DFT results

At the HSE06 on r2SCAN geometries level, an O atom (bonded to 2 In and 2 Ga; 2.62 Å from the defect) at an O vacancy holding one H (charge -1; as H on metal; the missing O was bonded to 2 In, 1 Ga and 1 Zn; nearest metals Ga at 1.9 Å, Zn at 2.1 Å, In at 2.2 Å, In at 2.4 Å and In at 3.6 Å) in non-crystalline In–Ga–Zn oxide with [In]:[Ga]:[Zn] = 3:2:1 (remark: such values missed their lab check; a learned potential made the glass; it may ionize in a larger cell; metals trap two of the electrons, and in HSE06 such forms are almost never as stable as charge +1) shows a C_Q (e²qQ/h) of ¹⁷O of -2.07 MHz.